crystal	case	theory	remark	result
thermal ALD of Rh on Rh(111) from [RhCl(CO)2]2, then O2, then CH3OH	doses: 10 Pa for 2 s then 100 Pa for 10 s then 100 Pa for 10 s, with 5 s purges	a mean-field microkinetic model on optB88-vdW//rev-vdW-DF2 (worse than guessing on published processes)	this model missed its lab check; the model has no sink for the precursor's carbon, so any that stays limits growth; no growth of Rh, with solid RhO2 favoured; that may be false, as this functional puts deposition too far uphill; a gap in growth may be false, as a full layer can jam in the model	net Rh growth per cycle (300 °C) 0.00 atoms/nm²
RhSi growth on the Si-terminated (011) surface of MnP-type RhSi (lattice parameters b < a < c) by thermal ALD with [RhCl(PF3)2]2 first and SiH2Cl2 second	doses: 10 Pa for 2 s then 100 Pa for 10 s, with 5 s purges	a mean-field microkinetic model on r²SCAN+rVV10//rev-vdW-DF2 (worse than guessing on published processes)	this model missed its lab check; growth from the precursor alone may be false; some by-products' volatility is assumed; saturation is unsure, as dense layers rebuild the surface; self-limited growth	net Rh growth per cycle (300 °C) 2.3 atoms/nm²; net Si growth per cycle (300 °C) 2.4 atoms/nm²